compound & symmetry & theory & remark & result \\
\hline
tetragonal CeCo9Si4 & I4/mcm & r2SCAN+SOC & - & Ce orbital magnetic moment (spin quantization axis along c) -0.050 Bohr magnetons; local orbital moment on Ce for spin quantisation along the a axis -0.093 Bohr magnetons \\
Cs2AgNpO6 & I4/mmm & r2SCAN meta-GGA & Its Ag is formally divalent, but has no moment here. Opposed spins weren't tried, and may lie lower and have a far wider gap, so this state and its values may be false & nearest-neighbour bond length d(Np–O) 1.85 Å; nearest-neighbour bond length d(Ag–O) 2.01 Å; nearest-neighbour bond length d(Cs–O) 3.01 Å \\